Calculated properties

| compound | symmetry | method | reflectance at 450 nm [%] | reflectance at 550 nm [%] | reflectance at 633 nm [%] | reflectance at 650 nm [%] |
|---|---|---|---|---|---|---|
| Ti$_{4}$SnN$_{2}$Se | P$\bar{6}$m2, No. 187 | r2SCAN meta-GGA | 46 | 47 | 53 | 53 |
| In4Ga4Sn | I4/mmm | r2SCAN meta-GGA | 90 | 88 | 89 | 89 |
| Ba$_{2}$GeSi$_{3}$ | Fmmm, No. 69 | r2SCAN meta-GGA | 40 | 40 | 46 | 46 |
| SrMg$_{2}$In | Cmcm, No. 63 | r2SCAN meta-GGA | 55 | 58 | 58 | 59 |